Simulation summary

CdHgSTe (P3m1), +1.5% biaxial strain in the (11-20) plane
functional: DFT-r2SCAN
length of lattice vector a: 4.437 Å
unit-cell edge length c: 7.344 Å
crystal density: 6.368 g/cm^3
⟨dNN⟩: 2.650 Å
distance from mercury to the closest atom in its first coordination shell: 2.584 Å
first-shell Hg bond distance (max.): 2.803 Å